Ag2GaAlO4 (C2/m) (at 15 GPa) was studied in PBE+D3(BJ), where its hole effective mass (harmonic mean over directions) equals 1.094 m0.

α-hexaboron monoxide (-4.5% uniaxial strain along [0001]) was studied in r2SCAN, where its hole effective mass (harmonic mean over directions) equals 0.470 m0, its E(ε) − E(0) equals 23.68 meV atom⁻¹ and its longitudinal stress in uniaxial tension (+) or compression (−) equals -23.20 GPa.